[HSE06 hybrid DFT] diamond cubic Si, cadmium on a lattice site (Cd_Si), charge 0, spin 1, about C3v symmetry, nucleus: Si with 4 Si at 2.36 Å, 3.73 Å from the atom with the most spin, mean of 6 alike (remark: the ground state is unsure): atomic spin population (Voronoi partitioning) = 0.035 electrons, integrated s spin density inside the atomic PAW sphere = 0.002 electrons, PAW-sphere p spin population of the atom = 0.014 electrons, d-orbital spin population in the atom's PAW sphere = 0.001 electrons